{"compound": "clean p(2×2)-reconstructed Si(100) surface with asymmetric dimers", "system": "band of the antisymmetric C-H stretch of CH3 bonded to Si (6 modes per cell) at the reacting site after the step SiMe3Cl → SiMe3* + Cl*, cell area 1.2 nm²", "method": "rev-vdW-DF2", "remark": "the product may have lower forms", "harmonic wavenumber (intensity-weighted mean) [cm-1]": 2995}